Calculated properties

Crystal; Space group; Theory; Formation energy [eV/atom]
Co5Ga6Ni; Cmmm; r2SCAN meta-GGA; -0.22
AuInMgPt; F-43m; r2SCAN meta-GGA; -0.56
LaO6SrTi2; I-42m; r²SCAN+U; -3.51
LiNpO8Sb2; Cmmm; r2SCAN meta-GGA; -2.13
AgAu5Zn3; P63/mcm; r2SCAN meta-GGA; -0.17
LiPuSe4Zr; Imma; r²SCAN+rVV10; -1.64
AlGe2ScZn; P3m1; r2SCAN meta-GGA; -0.41
F6MgSn2; P21/c; r2SCAN meta-GGA; -2.86
LiH4IO6·H2O; P-1; r²SCAN+rVV10; -0.97
ScYZn3; C2/m; r2SCAN meta-GGA; -0.35
Ca6FNPb2; Fm-3m; r2SCAN meta-GGA; -1.41
ClO18Ru6Sr4; I23; r2SCAN meta-GGA; -1.81